First-principles data

crystal, symmetry, theory, result
MgTiIrPt, "I-4m2, #119", r2SCAN, Bader partial charge averaged over Mg sites 1.61 e; Bader partial charge averaged over Ti sites 1.59 e; Bader partial charge averaged over Ir sites -1.61 e; Bader partial charge averaged over Pt sites -1.59 e
Cu3(PO4)2, P21/c, HSE06, theoretical band gap 3.6 eV
Sr3Pd3In8, "Immm, #71", r2SCAN, ΔE_f -0.6 eV/atom
Co2PdRhO6, "R3, #146", HSE06, maximum absolute site-projected moment within Co spheres 2.57 μB
V3As2O9, "P4bm, #100", r²SCAN+U+rVV10, effective mass of holes in the c direction 6.3 mₑ
C28H24N6NiO4S4, "P-1, #2", r²SCAN+rVV10 shifted to the HSE06 gap, "theoretical E_onset − E_g 0.08 eV; optical absorption edge at 10 μm⁻¹ (direct transitions only) 2.43 eV; linear absorption coefficient (direct transitions, 589 nm) 0.080 per μm; maximum theoretical PV efficiency for a 0.5-micrometer-thick absorber (direct absorption only) 14.7 %"
VF3, "C2/c, #15", r²SCAN+U, N_V (300 K) 4e+20 per cm³; spacing between the uppermost valence band and the next one of like spin 0.16 eV
Sr2PdPt3Sb4, "P-4m2, #115", r2SCAN, real part of the dielectric function at 633 nm -4.3; absorptive part ε_2 of the complex permittivity for 633 nm light 8.9
Y8BTe4S3, "R-3m, #166", r²SCAN+rVV10, E_F-referenced center of mass of the occupied Te 5p partial DOS -3.92 eV; 3p-projected electron count per S site in the occupied bands 4.6; E_F-referenced center of mass of the occupied S 3p partial DOS -5.39 eV
ordered MgSe0.5S0.5, "R-3m, #166", r²SCAN shifted to the HSE06 gap, n(0) 2.32; optical permittivity ε_opt 5.39; optical constant n at 589 nm 2.41; static electronic birefringence 0.002; Δn(589 nm) 0.003; reciprocal dispersive power 21
CsUSeS, "R3m, #160", r²SCAN+rVV10, zz component of the Cs electric-field-gradient tensor in its principal axis system -15.9 ×10²¹ V/m²; EFG asymmetry parameter η at the Cs site 0.00; magnitude of the Cs quadrupole coupling constant 1.32 MHz; highest Cs NQR frequency 0.283 MHz; zz component of the Se electric-field-gradient tensor in its principal axis system 0.82 ×10²¹ V/m²; EFG asymmetry parameter η at the Se site 0.00
P2H, "C2/m, #12", r²SCAN+rVV10, hole effective mass at 5° from the a axis 0.32 mₑ; hole eff. mass (5° from ab-plane normal) 0.55 mₑ; b-axis hole effective mass 1.1 mₑ
Ba2LaCo2TaO8, "P2/m, #10", r²SCAN+U, ρ 7.26 g/cm3
Ba2Ni2Ga3, "C2/m, #12", r2SCAN, imaginary part of the interband dielectric function at 3 eV 11; imaginary part of the interband dielectric function at 5 eV 6.6
C30H30N6O4, P-1, r²SCAN+rVV10 shifted to the HSE06 gap, n(0) 2.56; optical permittivity ε_opt 6.54; static electronic birefringence 1.090; Δn(589 nm) 1.770; optical absorption edge at 1 μm⁻¹ (direct transitions only) 0.54 eV; theoretical E_onset − E_g 0.09 eV
Nb2Fe3Cu, "P6_3/mmc, #194", r2SCAN, Bader partial charge averaged over Nb sites 0.83 e; Bader partial charge averaged over Fe sites -0.34 e; Bader partial charge averaged over Cu sites -0.64 e
YScBiTe, R3m, r²SCAN+rVV10, imaginary part of the interband dielectric function at 0.5 eV 4.6; imaginary part of the interband dielectric function at 0.75 eV 19; imaginary part of the interband dielectric function at 1 eV 17; imaginary part of the interband dielectric function at 1.25 eV 11; imaginary part of the interband dielectric function at 1.5 eV 8.2; imaginary part of the interband dielectric function at 2 eV 12
Ca3PbTe4, "Cmmm, #65", r²SCAN+rVV10, m_e*[001] 0.32 mₑ; m_e* along a 0.35 mₑ; electron m* (∥ b) 0.81 mₑ
Mn2Ir6B, "Fm-3m, #225", r2SCAN, Ir–B nearest-neighbor distance 2.05 angstrom; Mn–Ir nearest-neighbor distance 2.79 angstrom
La5PdSn2, "Pbam, #55", r2SCAN, average volume per atom 33 Å³ per atom
Cs2Cu3CoF12, "P1, #1", r²SCAN+U, average volume per atom 15 Å³ per atom
HfNb5Mo6, "Immm, #71", r2SCAN, CIELAB lightness L* 79; a* (CIELAB colour) 2; CIE 1976 b* coordinate 0.00; CIELAB chroma C* 2
ordered Y2ZnIn0.5Al0.5, "R-3m, #166", r2SCAN, theoretical band gap 0.0 eV
ordered MgIn0.5Al0.5F4, "C2/m, #12", r²SCAN shifted to the HSE06 gap, principal refractive index at 589 nm (axis inclined 35° to c) 1.55; index of refraction at 589 nm along a principal axis tilted 53° from a 1.58; refractive index n_b at 589 nm 1.64